Crystal  Space group  Case  Functional  Remark  Result
In2AlP2As  Imm2, No. 44  -1% [010] uniaxial strain  PBEsol  -  me* 0.08 m0
Co4InGe  P-6m2, No. 187  -  BLYP  doubtful: it includes the strain energy of another functional's geometry  E_form 0.37 eV per atom
ordered In0.5Ga0.5S  -  ultrathin sheet, uniaxially strained in-plane by +3%, normal to a shortest lattice vector, remaining dimensions unchanged  PBEsol  -  energy difference ΔE with respect to the unstrained lattice 5.232 meV atom⁻¹; 2D uniaxial stress σ (positive in tension) 1.937 N/m
full-Heusler Co2FeAl  -  -  PBEsol  doubtful  density of states N(E) averaged over approximately EF ± 0.2 eV 0.285 states/eV per atom; electron spin polarization in an energy window around EF 50.77 %
ordered Ta0.5Nb0.5C  C2/m, No. 12  ordered C2/m structure  PET-MAD-S 1.6 (machine-learned potential)  -  bulk elastic modulus 240 GPa
HfZrN  Cmmm, No. 65  -1% [010] uniaxial strain  r2SCAN  -  maximum first-shell N–neighbour separation r_max 2.256 angstrom; mean transverse strain ε_trans 0.223 %
ordered In0.5Ga0.5N  P4/mmm, No. 123  -  PBE  doubtful  density of states N(E) averaged over approximately EF ± 0.2 eV 0.100 states/eV per atom
wurtzite AlSb  -  -  PET-OMat-S (machine-learned potential)  -  minimum optical phonon frequency ω_min at the Γ point (imaginary modes negative) 50.12 cm⁻¹